Crystal, Symmetry, lab value, Functional, Formation energy [eV per atom]
YZrGe, "P4/nmm, #129", -, DFT-r2SCAN, -0.8
BeZnSi2As4, I-42m, -, DFT-r2SCAN, -0.3
TlLaSe2, P63/mmc, -, r²SCAN+rVV10, -1.6
LaRu3Si2, "P6/mmm, #191", -, DFT-r2SCAN, -0.7
Cr2AsO6, P312, -, DFT-r2SCAN, -1.9
Mn2VO6, "P-42_1m, #113", -, r²SCAN+U, -2.1
Ti2B2H3, "R-3m, #166", -, DFT-r2SCAN, -0.6
NaCaGa2Sn2, P63/mmc, -, DFT-r2SCAN, -0.4
RbAu3Se2, P-3m1, -, r²SCAN+rVV10, -0.4
LiCo6SbN2, Fm-3m, -, DFT-r2SCAN, 0.0
LuAlF6, "Fm-3m, #225", -, DFT-r2SCAN, -4.1
CsLu2S2I3, "C2/m, #12", -, DFT-PBE, -1.7
KAs2Te, "C2/m, #12", -, r²SCAN+rVV10, -0.5
ZrTa2S6, "P-31m, #162", -, DFT-PBE, -1.2
rock-salt lanthanum monophosphide, "Fm-3m, #225", "formation enthalpy -72.2 kcal/mol, or -1.57 eV/atom (NaCl type)", DFT-PBE, -1.6
LaIrAl2Si, "I4mm, #107", -, DFT-r2SCAN, -0.9